* Sn-for-Nb substitution at a (11-20)-plane 180° domain wall in the R3c phase of LiNbO₃, on the Y wall with the defect in charge state -1 at (0, 0, 0) of the paraelectric parent's rhombohedral cell, one defect every 82 Å² of wall: r2SCAN+rVV10 shortest bond distance around Sn at the energetically preferred domain-wall site 2.02 Å, net atomic charge of Sn from Bader analysis, most stable site at the DW 2.63 e, shortest Sn bond length in the preferred domain 2.01 Å, Bader charge on Sn in the energetically favored domain 2.62 e
* Sn in place of Ti at the head-to-tail 90° domain wall on (101) in tetragonal PbTiO3, charge 0, defect at (0.5, 0.5, 0.5) of the non-polar parent's cell, one defect per 89 Å² of wall: r2SCAN+rVV10 shortest bond distance around Sn at the energetically preferred domain-wall site 2.01 Å, net atomic charge of Sn from Bader analysis, most stable site at the DW 2.60 e, shortest Sn bond length in the preferred domain 1.99 Å, Bader charge on Sn in the energetically favored domain 2.58 e